We ran LAK on r2SCAN geometries on an O atom (bonded to 1 In, 1 Ga and 2 Zn; to 1 In, 1 Ga and 1 Zn without the defect; 3.40 Å from the defect) at interstitial H (charge +1; as a hydroxyl; nearest metals In at 2.7 Å, Zn at 2.8 Å, In at 2.8 Å, In at 3.1 Å and In at 3.1 Å) in amorphous InGaZnO4 quenched at 270 K/ps (remark: such values missed their lab check; a learned potential made the glass; includes a lasting rearrangement of the glass) and found that its ¹⁷O quadrupole coupling C_Q (eQV_zz/h) is 3.11 MHz.

When the initial uptake of tricarbonyl(trimethylenemethane)ruthenium after the inhibitor butylphosphonic acid (100 Pa; a full layer wherever it stays) on pair of bare Ru(0001) and, as its reference, amorphous SiO2 with 4.1 OH/nm² (precursor at 10 Pa) is calculated with transition-state theory on rev-vdW-DF2//r2SCAN+rVV10 (no better than guessing on published processes) (remark: this method missed its lab check on sticking probabilities; first steps on ideal surfaces, not a film's selectivity; one patch of a glass that a learned potential made; the reference surface relaxed to a lower form; the slab has a lower form; this approach missed its lab check on selectivity; uptake on Ru(0001) is rough; uptake on SiO2 may be too high), the log10 of the Ru(0001)/SiO2 uptake rate ratio at 150 °C is -48.8 and the log10 of the Ru(0001)/SiO2 uptake rate ratio at 250 °C is -39.4.

When gaseous MoBr(CO)4 (name: bromotetracarbonylmolybdenum) is calculated with binary-encounter-Bethe (BEB) theory on Hartree-Fock orbitals with an ωB97M-V threshold (remark: not checked against measurements; Hartree-Fock's electronic state may differ from DFT's), the Maxwellian-averaged ionization rate coefficient at an electron temperature of 2 eV is 5.6e-16 m³/s, the Maxwellian-averaged ionization rate coefficient at an electron temperature of 3 eV is 4e-15 m³/s, the Maxwellian-averaged ionization rate coefficient at an electron temperature of 5 eV is 2.4e-14 m³/s and the Maxwellian-averaged ionization rate coefficient at an electron temperature of 10 eV is 1.2e-13 m³/s.

When substitutional Cl on Mo sites at the (114)[1-10] symmetric tilt grain boundary of C11b-MoSi2 (substituting on the most compressed Mo site, one solute atom per 0.81 nm²) is calculated with r²SCAN (remark: not checked against measurements; the solute relaxes over 1 Å off that site), the E_seg relative to a substitutional site in bulk MoSi2 (negative if bound) is -0.72 eV.

We ran transition-state theory on RPBE on an Co monomer at a B step, the kind with triangular microfacets, on Co(0001) (remark: the same calculation in r2SCAN+rVV10 missed its lab check on barriers) and found that its single-path hop rate of a step-attached adatom along the step foot at 25 °C is 5.6e+06 s⁻¹, its single-path hop rate of a step-attached adatom along the step foot at 100 °C is 7.5e+07 s⁻¹, its single-path hop rate of a step-attached adatom along the step foot at 250 °C is 1.4e+09 s⁻¹ and its single-path hop rate of a step-attached adatom along the step foot at 400 °C is 7.4e+09 s⁻¹.

We ran HSE06-D3(BJ)//r2SCAN+rVV10 with a CCSD(T) cluster correction on the etch step (*O)3Si(SH) + HCl(g) → (*O)2SiCl(SH) + *OH (HCl breaking the Si-O back bond) on hydroxylated (101) face of α-cristobalite (SiO2) bearing 4.9 Q³ silanols per nm² (1.63 nm² cell) (remark: not checked against measurements) and found that its ΔE_ads prior to reaction (< 0 when bound) is -0.43 eV and its product energy relative to the separated reactants is 1.05 eV.

When the gas-phase ion-pair formation e⁻ + MeOCH2CH2OMe → CH3OCH2CH2O⁺ (as loosely held pieces) + CH3⁻ + e⁻ (parent molecule: 1,2-dimethoxyethane) is calculated with ωB97M-V//ωB97X-D3(BJ) (remark: not checked against measurements), the thermochemical threshold at 0 K is 9.10 eV.

We ran PBEsol on HSE06 geometries on substitutional Cl (Cl(C)) in carbon (C) in Fd-3m (charge +2, spin 1/2, about C3v symmetry, nucleus: C with 3 C at 1.48 Å and 1 Cl at 2.05 Å, with the most spin) and found that its carbon-13 contact hyperfine coupling is 91.0 MHz, its dipolar ¹³C hyperfine coupling constant T (A∥ = a_iso + 2T) is 61.4 MHz and its net unpaired spin inside the atomic Voronoi polyhedron is 0.489 electrons.